Within HSE, Ce on Zr's site in HfZrO4 (Cmmm) (remark: this charge state isn't settled) is found to have a distance from the Ce atom to its nearest neighbour, O (charge +2) of 2.09 Å and a displacement of the Ce atom from the lattice site (charge +2) of 0.50 Å.